First-principles data

With DFT-HSE06, we obtain for a sheet of WTe2 (P-6m2) (1L) a mean electron mass of 0.27 m_e.